Crystal; Space group; System; Method; Remark; Result
amorphous SiOCN network in which 11% of the atoms are hydrogen (simulation cell Si40O40N18C10H14); -; reaction Si-O + CH3OH → Si-OCH3 + H-O of one molecule with one Si-O bond, at one 1.68 Å bond picked for a low product, with the attacked Si bonded to 2 O, 1 N and 1 C, and the leaving O to 2 Si at an angle of 153° to the bond, at the transition state; r2SCAN+rVV10; the glass is a bond-switching model; "q_Bader(attacked Si) 2.99 e; q_Bader(leaving O) -1.54 e; Bader charge on the O atom of the molecule -1.34 e; net atomic charge of the transferred H from Bader analysis 0.68 e"
Ta solute at the Σ7(321)[-111] STGB of fcc Ir; -; substituting on the most open Ir site, one solute atom per 0.83 nm²; r2SCAN meta-GGA; this method missed its lab check; segregation energy from substitutional solution in bulk iridium (negative when the solute is bound) -0.09 eV
α-cristobalite SiO2(101) at a coverage of 4.9 F/nm²; -; one impact of a neutral 50 eV Ar atom, incident along the normal, on a line that passes 0.67 Å from F 0.9 Å above the top and 1.21 Å from Si 0.6 Å below the top, slab at 0 K, at the moment of the greatest force on the projectile; HSE06 on r2SCAN geometries; "not checked against measurements; one trajectory, not a mean"; potential energy relative to the slab at rest and the projectile at infinity 16.04 eV
Si3H8(ads) → SiH3SiH2(ads) + SiH3(ads) on Si-terminated WSi2(112) (tetragonal phase) precovered with 14.5×10¹⁴ F atoms/cm²; -; 1.24 nm² cell; r2SCAN+rVV10//rev-vdW-DF2; "the same calculation in rev-vdW-DF2 missed its lab check on clean surfaces' barriers; the surface itself rearranges; the layer rearranges into a lower form than its reference; the layer has a lower arrangement that the search missed; counts from the reactant's rearranged layer; may include a further rebuilding of the surface; a lower path may have been missed; only an estimate, as no saddle converged"; transition-state energy relative to the adsorbed reactant 2.51 eV
an O vacancy holding one H in amorphous Sn-Zn oxide (Sn:Zn = 2:1); -; mean over sites, Fermi level at the conduction band minimum, against ½O2 and ½H2; DD-PBE0; "a learned potential made the glass; not checked against measurements"; energy of formation for charge state +1 3.05 eV
amorphous InGaZnO_x (In/Ga/Zn molar ratio 1/4/1); -; "Ga atom (bonded to 4 O; 2.42 Å from the defect) at interstitial H (charge +1; as a hydroxyl; nearest metals Ga at 2.4 Å, Ga at 2.4 Å, Ga at 2.8 Å, Zn at 3.0 Å and Ga at 3.1 Å)"; r2SCAN meta-GGA; "such values missed their lab check; a learned potential made the glass; the sign means little, as η is near 1"; "quadrupole interaction constant C_Q of the ⁷¹Ga nucleus 16.4 MHz; EFG tensor asymmetry 0.91"
V_O in a-In-Ga-Zn-O (In:Ga:Zn = 2:3:1); -; 174-atom sample no. 4; DD-PBE0 + transition-state theory with r2SCAN prefactors; "a learned potential made the glass; not checked against measurements; corrected for the glass's own relaxation"; "Arrhenius activation energy of the defect diffusivity (q = +2, 100–400 °C) 1.28 eV; log10 D0 (cm²/s), q = +2, 100–400 °C -0.7"
gallium zinc oxide (amorphous, 1 Ga per 1 Zn); -; O atom (bonded to 2 Ga and 2 Zn at 1.86 to 2.48 Å), defect-free, quenched sample 5; r2SCAN with semicore states; "such values missed their lab check; a learned potential made the glass; the sign means little, as η is near 1"; ¹⁷O C_Q 3.57 MHz
Ge(100)-(2×1), with one OH and one H on each dimer, and every OH on the same side of the row; -; "F atom (in F5W; bonded to W) of the adsorbed product of the step O-H* + WF6 → O-WF5* + HF, coverage 0.78 per nm²"; HSE06 ΔSCF on r2SCAN+rVV10 geometries; "its lab check passed, but had no case like this; the product may have lower forms; less sure, as electrons probably drifted into a level that the hole pulls down"; binding energy Eb of the fluorine 1s level with respect to the vacuum level of the surface without adsorbates (calibrated to one measured line) 689.63 eV
an extra Rh atom in amorphous sp²-bonded BN; -; mean over cells' lowest sites; r2SCAN+rVV10 on r2SCAN geometries; "not checked against measurements; the glass is a bond-switching model; the guest binds to a flaw of the glass in some cells; inside a band"; charge-state transition level (+2/+1) referenced to the VBM -0.39 eV
Si–O bond scission of Si(CH3)2–O by aqueous H3PO4 in cyclic Si(CH3)2O(SiH2O) (cluster model for a low-dielectric-constant organosilicate); -; 3 further explicit waters, etchant at 1 mol/L, associative path; ωB97M-V/SMD//B3LYP-D4; this method missed its lab check; electronic energy ΔE of the product complex referenced to the free reactants -147.3 kJ/mol
freestanding (111)-oriented monoclinic HfO2 (P21/c) thin film with a thickness of 6 cation layers; -; bare, doped with 1 Al for Hf and 1 interstitial H per 49 Å² cell, dopants in the outermost cation layer; PBEsol on r2SCAN+rVV10 geometries; the same calculation in r2SCAN+rVV10 missed its lab check; E(Al in the given layer) − E(Al at the film center) -0.996 eV per Al
an SnS-type monolayer of Ge2SSe (Ge and S above, Ge and Se below); -; relaxed from a polar start; r2SCAN meta-GGA; not checked against measurements; "a_armchair 4.749 angstrom; lattice parameter (zigzag) 3.640 angstrom; thickness between the outermost atomic planes 2.61 angstrom; ferroelectric displacement of the metal atoms in the armchair direction 0.706 angstrom; in-plane 2D polarization 536 pC/m; electric potential of the vacuum above relative to the vacuum below 0.001 V"
4H-SiC; P63mc; O on C's site next to a vacancy of C, on the hexagonal site of C and the quasi-cubic site of C, net spin 1 μB at charge +3 and 0 μB at charge +2; HSE06 hybrid DFT; "one charge is never the lowest (negative U); the pair isn't bound at some charges; from an extrapolated curve; such barriers missed their lab check, and real ones can be far lower"; classical barrier for electron capture at charge state +3 (configuration-coordinate diagram) 2.46 eV
zircon (ZrSiO4); -; phosphorus atom occupying a silicon lattice site next to a vacant oxygen site (PSi–VO), charge 0, spin 1/2, about Cs symmetry, nucleus: Zr with 7 O at 2.15 to 2.29 Å, with the most spin; PBEsol on HSE06 geometries; "hardly checked against measurements for such a metal; the orbital term is left out, and may be large; the isotropic part lacks core polarization"; ⁹¹Zr dipolar hyperfine term T (A∥ = a_iso + 2T) -14.5 MHz
AlN; -; titanium atom occupying an aluminum lattice site next to a hydrogen interstitial (Ti_Al–H_i), net spin 1 μB at charge +1 and 0 μB at charge 0, in a metastable form at charge 0; r2SCAN meta-GGA; "one charge is never the lowest (negative U); a lower electronic state was found; this method missed its lab check"; "charge-state transition level (+1/0) referenced to the VBM 4.28 eV; donor ionization energy (+1/0) 0.62 eV"